Computed values

mBEEF gives SnRh2Y3 (110) (P4/mmm, tetragonal) (9.5 Å thick layer) a work function φ of 3.59 eV. HSE06 hybrid DFT predicts that AlMg2SbO6 (R3) has an E_form of -2.47 eV atom⁻¹. PBEsol+SOC gives Co3Ru2 (001) (Immm, orthorhombic) (12.6 Å thick layer) a DOS within ~0.2 eV of E_F of 1.612 states/eV per atom, a maximum atom-resolved spin moment of 1.596 μB and a magnitude of the largest atomic orbital magnetic moment of 0.091 μB. HISS gives the (101) surface of Sc5Ru4In (P4/mmm) (6.3 Å film) a work function φ of 3.55 eV. MS1 predicts that the (11-20) surface of GaAl3As2Sb2 (P3m1) (4.2 Å film) has a VBM depth below vacuum of 5.58 eV. MACE-MPA-0 (machine-learned potential) predicts that a neutral Y vacancy (site 2 of 2) in Pd12VY3 (P4/mmm, tetragonal) (relative to the pure elements, supercell of 32 atoms) has an energy of formation of 4.77 eV. DFT (PBEsol) gives a (110)-oriented slab of InCuAuY (~10 Å thick, outermost Au replaced by Cd) a DOS within ~0.2 eV of E_F of 0.584 states/eV per atom. MACE-MPA-0 (machine-learned potential) gives NiRhLa2B2N2 (P-4m2, tetragonal) an E_form of -1.11 eV atom⁻¹.